DFT results

Ru(OH)* + H* -> Ru* + H2O* on ruthenium(10-15) by r2SCAN+rVV10//rev-vdW-DF2 (remark: the same calculation in rev-vdW-DF2 missed its lab check; the saddle is only one stage's, and another may be higher; DFT didn't follow the whole path) -> activation energy relative to the separately adsorbed reactants 1.58 eV
Al(CH3)3Cl* + MoCl4* → Al(CH3)2Cl* + Mo(CH3)Cl4* on Mo(110) by rev-vdW-DF2 (remark: this method missed its lab check; a pose with a barely broken bond is lower; only an estimate, as no saddle converged; a reactant or product has no intact minimum; the top lies below the separated reactants or products) -> activation energy relative to the separately adsorbed reactants -0.50 eV